Computed values

| formula | space group | functional | static k value | experimental value |
|---|---|---|---|---|
| SrBi₆V₄O₂₀ | P1̄, No. 2 | r2SCAN | 38 | - |
| BiAsO₃ | P2₁/c, No. 14 | r2SCAN and r2SCAN+rVV10 | 19 | - |
| CoGaAlO4 | P41 | r2SCAN+U and HSE06 | 9 | - |
| Al₂TeSe₂ | I4₁md, No. 109 | r2SCAN and r2SCAN+rVV10 | 8 | - |
| HgIn4P4S | R3m | r2SCAN and r2SCAN+rVV10 | 14 | - |
| Cu₄Mo₅O₁₇ | P1̄, No. 2 | r2SCAN | 17 | - |
| Fe₂PdO₅ | C2/c, No. 15 | r2SCAN+U and HSE06 | 17 | - |
| Zr₃Pd₄Bi₄ | I4̄2m, No. 121 | r2SCAN | 24 | - |
| Gd₃InO₆ | R3̄, No. 148 | PBEsol | 14 | - |
| Y₆MoO₁₂ | R3̄, No. 148 | r2SCAN | 28 | - |
| AgPtF₅ | C2/c, No. 15 | r2SCAN | 6 | - |
| Sn4SeS3 | Pm | r2SCAN and r2SCAN+rVV10 | 29 | - |
| Au2S | Pn-3m | r2SCAN | 7 | - |
| BiSbF8 | P21/m | r2SCAN and r2SCAN+rVV10 | 10 | - |
| Tb5O4(SeO3)2Cl3 | C2/m | r2SCAN | 16 | - |
| topaz-type Al₂GeO₄F₂ | - | r2SCAN | 7 | - |
| SrLa₂Te₄ | I4̄2d, No. 122 | r2SCAN and r2SCAN+rVV10 | 19 | - |
| V₂SiO₄ | Fd3̄m, No. 227 | r2SCAN+U and HSE06 | 8 | - |
| LiCaN | Pnma, No. 62 | r2SCAN | 12 | - |
| kotoite-type Cd₃(BO₃)₂ | - | r2SCAN | 10 | - |
| WSe₆ICl₆ | P1̄, No. 2 | r2SCAN+U+rVV10 and HSE06 | 11 | - |
| Ca2SiSe4 | Pnma | r2SCAN and r2SCAN+rVV10 | 8 | - |
| ordered YAgSe₀.₅S₁.₅ | Cm, No. 8 | r2SCAN | 17 | - |
| Hf₂MoO₆ | P1̄, No. 2 | r2SCAN+U and HSE06 | 20 | - |
| SmSF | P4/nmm, No. 129 | r2SCAN | 15 | - |
| La₁₀S₁₉ | P4₂/n, No. 86 | r2SCAN | 18 | - |
| SrTeO₄ | Pbcn, No. 60 | r2SCAN | 9 | - |
| NaSmTiO₄ | P4/nmm, No. 129 | r2SCAN | 25 | - |
| CaNbO₄ | P1̄, No. 2 | r2SCAN | 11 | - |
| half-Heusler TaFeSb | - | r2SCAN | 34 | - |
| SrPdRhO6 | P312 | r2SCAN and HSE06 | 19 | - |
| CsCl-type CsBr | Pm3̄m, No. 221 | r2SCAN and r2SCAN+rVV10 | 6 | static permittivity = 6.5 (B2, at 0.97 MHz) |